r²SCAN+U predicts that NiO$_4$Ta (space group I4$_1$md) has a density ρ of 7.83 g/cc and an energy above the lowest-energy combination of other phases of 90 meV per atom.